Simulation summary

DFT-HSE06 run on BaLaGaO4 (space group P212121), temperature: 300 finished: largest principal value of the lattice thermal conductivity tensor at 300 K (HSE06) = 1.84 W/(m K), mean lattice contribution to the thermal conductivity at 300 K with all elements monoisotopic (Boltzmann equation, HSE06) = 1.78 W/(m K), fractional four-phonon scattering rate Γ_4/Γ_tot of heat-carrying phonons at 300 K from the HSE06 Boltzmann transport equation (BTE) = 8.2 %, thermal-conductivity-weighted median phonon mean free path at 300 K from HSE06 BTE calculations = 19.4 nm, κ_lat (a axis, 300 K, HSE06 BTE) = 1.70 W/(m K), phononic thermal conductivity κ_ph parallel to the crystallographic b axis at 300 K from the BTE at the HSE06 level = 1.84 W/(m K)
DFT-HSE06 run on BaPbAl4O8 (space group Pm), temperature: 300 finished: largest principal value of the lattice thermal conductivity tensor at 300 K (HSE06) = 2.47 W/(m K), mean lattice contribution to the thermal conductivity at 300 K with all elements monoisotopic (Boltzmann equation, HSE06) = 2.20 W/(m K), fractional four-phonon scattering rate Γ_4/Γ_tot of heat-carrying phonons at 300 K from the HSE06 Boltzmann transport equation (BTE) = 13.8 %, thermal-conductivity-weighted median phonon mean free path at 300 K from HSE06 BTE calculations = 5.5 nm, κ_lat (a axis, 300 K, HSE06 BTE) = 2.12 W/(m K), phononic thermal conductivity κ_ph parallel to the crystallographic b axis at 300 K from the BTE at the HSE06 level = 2.47 W/(m K)
DFT-HSE06 run on SrAgHfTaO6 (space group P21, monoclinic), temperature: 300 finished: largest principal value of the lattice thermal conductivity tensor at 300 K (HSE06) = 2.70 W/(m K), mean lattice contribution to the thermal conductivity at 300 K with all elements monoisotopic (Boltzmann equation, HSE06) = 2.38 W/(m K), fractional four-phonon scattering rate Γ_4/Γ_tot of heat-carrying phonons at 300 K from the HSE06 Boltzmann transport equation (BTE) = 15.2 %, thermal-conductivity-weighted median phonon mean free path at 300 K from HSE06 BTE calculations = 4.5 nm, κ_lat (a axis, 300 K, HSE06 BTE) = 2.70 W/(m K), phononic thermal conductivity κ_ph parallel to the crystallographic b axis at 300 K from the BTE at the HSE06 level = 2.62 W/(m K)
DFT-HSE06 run on ordered Ba0.5Sr1.5ScGaO5 (space group P1, triclinic), temperature: 300 finished: largest principal value of the lattice thermal conductivity tensor at 300 K (HSE06) = 2.54 W/(m K), mean lattice contribution to the thermal conductivity at 300 K with all elements monoisotopic (Boltzmann equation, HSE06) = 2.41 W/(m K), fractional four-phonon scattering rate Γ_4/Γ_tot of heat-carrying phonons at 300 K from the HSE06 Boltzmann transport equation (BTE) = 10.9 %, thermal-conductivity-weighted median phonon mean free path at 300 K from HSE06 BTE calculations = 31.3 nm, κ_lat (a axis, 300 K, HSE06 BTE) = 2.43 W/(m K), phononic thermal conductivity κ_ph parallel to the crystallographic b axis at 300 K from the BTE at the HSE06 level = 2.54 W/(m K)
DFT-HSE06 run on BaLa3LuSi3O13 (space group P21, monoclinic), temperature: 300 finished: largest principal value of the lattice thermal conductivity tensor at 300 K (HSE06) = 1.48 W/(m K), mean lattice contribution to the thermal conductivity at 300 K with all elements monoisotopic (Boltzmann equation, HSE06) = 1.33 W/(m K), fractional four-phonon scattering rate Γ_4/Γ_tot of heat-carrying phonons at 300 K from the HSE06 Boltzmann transport equation (BTE) = 17.1 %, thermal-conductivity-weighted median phonon mean free path at 300 K from HSE06 BTE calculations = 18.8 nm, κ_lat (a axis, 300 K, HSE06 BTE) = 1.39 W/(m K), phononic thermal conductivity κ_ph parallel to the crystallographic b axis at 300 K from the BTE at the HSE06 level = 1.19 W/(m K)
DFT-HSE06 run on TlBaMg3V3O12 (space group C2/c, monoclinic), temperature: 300 finished: largest principal value of the lattice thermal conductivity tensor at 300 K (HSE06) = 1.62 W/(m K), mean lattice contribution to the thermal conductivity at 300 K with all elements monoisotopic (Boltzmann equation, HSE06) = 1.31 W/(m K), fractional four-phonon scattering rate Γ_4/Γ_tot of heat-carrying phonons at 300 K from the HSE06 Boltzmann transport equation (BTE) = 12.7 %, thermal-conductivity-weighted median phonon mean free path at 300 K from HSE06 BTE calculations = 3.9 nm, κ_lat (a axis, 300 K, HSE06 BTE) = 1.24 W/(m K), phononic thermal conductivity κ_ph parallel to the crystallographic b axis at 300 K from the BTE at the HSE06 level = 1.07 W/(m K)
DFT-HSE06 run on BaSiO3 (space group C2/c, monoclinic), temperature: 300 finished: largest principal value of the lattice thermal conductivity tensor at 300 K (HSE06) = 2.67 W/(m K), mean lattice contribution to the thermal conductivity at 300 K with all elements monoisotopic (Boltzmann equation, HSE06) = 2.21 W/(m K), fractional four-phonon scattering rate Γ_4/Γ_tot of heat-carrying phonons at 300 K from the HSE06 Boltzmann transport equation (BTE) = 5.7 %, thermal-conductivity-weighted median phonon mean free path at 300 K from HSE06 BTE calculations = 35.4 nm, κ_lat (a axis, 300 K, HSE06 BTE) = 2.03 W/(m K), phononic thermal conductivity κ_ph parallel to the crystallographic b axis at 300 K from the BTE at the HSE06 level = 1.94 W/(m K)
DFT-HSE06 run on Sr2ScGaO5 (space group Ima2, orthorhombic), temperature: 300 finished: largest principal value of the lattice thermal conductivity tensor at 300 K (HSE06) = 3.00 W/(m K), mean lattice contribution to the thermal conductivity at 300 K with all elements monoisotopic (Boltzmann equation, HSE06) = 2.88 W/(m K), fractional four-phonon scattering rate Γ_4/Γ_tot of heat-carrying phonons at 300 K from the HSE06 Boltzmann transport equation (BTE) = 13.9 %, thermal-conductivity-weighted median phonon mean free path at 300 K from HSE06 BTE calculations = 24.8 nm, κ_lat (a axis, 300 K, HSE06 BTE) = 2.76 W/(m K), phononic thermal conductivity κ_ph parallel to the crystallographic b axis at 300 K from the BTE at the HSE06 level = 2.88 W/(m K)